Calculated properties

Within ωB97X-V, the oxidative addition RuCl₄(g) + CH₃CH₂I(g) → Ru(C₂H₅)Cl₄I(g) (remark: spin-contaminated; a species has a lower, rearranged form; a species is a high-lying triplet, not what would really form) is found to have a Hirshfeld charge on the Ru in the product of 0.56 e.

Within ωB97X-D3(BJ), vapor-phase SiH₂ insertion into a bond of RuCl₄ producing Ru(SiH₂Cl)Cl₃ is found to have a Hirshfeld charge on the Ru in the product of 0.42 e and a Hirshfeld charge on the Si in the product of 0.23 e.